## Zr(cyclo[CCHCHCHCH])CpCl2 adsorbed on Al-terminated D023-ZrAl3(110)
rev-vdW-DF2 results
d(Zr_ads–Al_surf), shortest: 3.02 angstrom
shortest Zr_ads–Zr_surf distance: 3.42 angstrom
d(C_ads–Al_surf), shortest: 2.05 angstrom
d(Cl_ads–Al_surf), shortest: 2.29 angstrom
longest Zr–C bond in the adsorbed species: 2.59 angstrom
max. C-C bond length (adsorbate): 1.49 angstrom